DFT results

According to DFT-PBEsol, a neutral Ca vacancy in alpha-calcium hydride (24 atoms/cell) has a theoretical largest Eg near the Fermi energy of 2.226 eV and a theoretical ε(lowest unoccupied) − ε(highest occupied) of 2.226 eV.
At the DFT-HSE06 level, Fr3FeF6 in Fm-3m shows a theoretical largest Eg near the Fermi energy of 5.109 eV, a theoretical ε(lowest unoccupied) − ε(highest occupied) of 5.109 eV and a largest atomic spin magnetic moment of 4.271 μB.
At the PET-MAD-S 1.6 (machine-learned potential) level, YZr5Zn6 in Immm (remark: without LO-TO splitting) shows an ω_max(Γ) of 201 cm⁻¹.
According to DFT-HSE06, the Au6Ag5Cu(001) surface in Immm (slab thickness = 6.1 Å) has a theoretical Eg of 0.00 eV.
At the r²SCAN-L level, a neutral As-on-Ni antisite in Mg2Ni3As in R-3m (24-atom cell) shows a DOS within ~0.4 eV of EF of 0.462 states/eV per atom.
According to DFT-PBEsol, Al2TeSe4 in I4/m has a volume per atom of 25.1 Å³/atom.
According to DFT-HSE06, the (110) surface of PdPt3Ge2 in Pmc21 (9.9 Å film) has a theoretical Eg of 0.00 eV.
According to DFT-HSE06, the (11-20) surface of HgSbAs in P3m1 (4.0 Å film) has a theoretical Eg of 0.53 eV.
At the r²SCAN+SOC level, the HfTiNbSn(110) surface in P4mm (slab thickness = 4.9 Å) shows a workfunction of 4.55 eV.
At the DFT-PBEsol level, Sb replacing P in a sheet of AgP2VS6 (1 out of 4) (remark: not the ground state) shows a DOS within ~0.4 eV of EF of 0.280 states/eV per atom, a spin polarisation of the electronic states near the Fermi level of 62.56 %, a net spin magnetic moment per cell of 3.999 μB and a largest atomic spin magnetic moment of 1.638 μB.
At the PBEsol+D3(BJ) level, neutral antisite N on the P sublattice (site 2 of 4) in Ga6AlN3P4 in R3m (56-site supercell, all Δμ = 0 relative to the elemental phases) (remark: doubtful: it includes the strain energy of another functional's geometry) shows a formation energy of -0.11 eV.
At the DFT (LDA) level, the (110) surface of RhNiCu4 in P4/mmm (3.6 Å film) shows a workfunction of 5.15 eV.
According to DFT-PBEsol, the Ag2SiTe3(010) surface in P21/c (slab thickness = 10.9 Å) has a surface energy of 0.25 J/m^2.
At the HISS+SOC level, the Y2IrSi2(100) surface in P4/mbm (slab thickness = 6.4 Å) shows a DOS within ~0.2 eV of EF of 0.618 states/eV per atom.
According to rev-vdW-DF2, Ga8SeS7 in Cm has a directionally averaged hole effective mass (harmonic mean) of 0.362 m0 and a mixing energy relative to GaSe and GaS in the P-6m2 structure of 3.775 meV atom⁻¹.
At the DFT-HSE06 level, Sr substituting for Ba (site 3 of 3) in Ba5Pd2Sn in Fmmm (1 in 20) shows a theoretical ε(lowest unoccupied) − ε(highest occupied) of 0.000 eV.
At the GAM level, Pd replacing Ni in L12 PtNi3 in Pm-3m (1 out of 24) (remark: doubtful: it includes the strain energy of another functional's geometry) shows a substitutional energy of 0.33 eV.
At the DFT-r2SCAN level, Cs2KVCl6 in Fm-3m shows a spin polarisation of the electronic states near the Fermi level of 100 % and a largest atomic spin magnetic moment of 1.910 μB.
At the MACE-MPA-0 (machine-learned potential) level, a neutral Hf vacancy in HfTiCu2Ge4 in P4mm (32-site supercell, all Δμ = 0 relative to the elemental phases) shows a formation energy of 3.05 eV.
At the LAK level, FrRbK2Br4 in P2/m (remark: doubtful: it includes the strain energy of another functional's geometry) shows a heat of formation of -2.09 eV/atom.
At the r²SCAN+D3(BJ)-ATM level, Mo2Re2S7Se in Pm shows a DOS within ~0.4 eV of EF of 0.409 states/eV per atom.
At the HISS level, the Ga2Al2N3P(11-20) surface in R3m (slab thickness = 4.9 Å) shows an electron affinity χ of 3.46 eV.
At the DFT-r2SCAN level, CdZn2STeSe in Cm shows an effective mass of electrons of 0.13 m0.
At the SevenNet-l3i5 (machine-learned potential) level, a neutral O vacancy (next to 1 Ge and 2 Sn) in SnGeO4 in C2/m (36-atom cell, from the pure elements) shows a formation energy of 4.00 eV.
At the DFT-HSE06 level, Sr5Nb3VO15 in P3m1 (remark: doubtful: the cell and its end members may not have kept one structure) shows a mixing energy relative to Sr5Nb4O15 and Sr5V4O15 in the P-3m1 structure of -9.93 meV atom⁻¹.
According to DFT-r2SCAN, PdAu8Zn6 in R-3 has a volume per atom of 17.1 Å³/atom.
At the vdW-DF-C09 level, YCu4Ga2 in I4/mmm shows a DOS within ~0.4 eV of EF of 0.326 states/eV per atom.
According to PET-MAD-S 1.6 (machine-learned potential), ZrReS4 in C2/m (remark: doubtful: it includes the strain energy of another functional's geometry) has a heat of formation of -1.06 eV/atom.
When undoped BaTiO3 (perovskite, P4mm) is measured, the band gap is 3.3 eV (approximate). According to DD-RSH-CAM, Si replacing Ti in rhombohedral barium titanate in R3m (Si doping level: 25%) has a theoretical largest Eg near the Fermi energy of 5.793 eV and a theoretical ε(lowest unoccupied) − ε(highest occupied) of 5.793 eV.
At the GAM level, Ge replacing O in ferric oxide in R-3c (1 out of 24) (remark: doubtful: it includes the strain energy of another functional's geometry) shows a substitutional energy of -3.03 eV.
According to DFT-HSE06, the (100) surface of TlHBr2 in I4/mcm (7.3 Å film) has a film thickness t from the outermost nuclear positions of 6.732 Å and a shortest nearest-neighbor distance of 1.465 Å.
According to DFT-PBEsol, Au replacing Ir in TiIrSi in Pnma (1 out of 8) has a substitutional energy of 1.40 eV.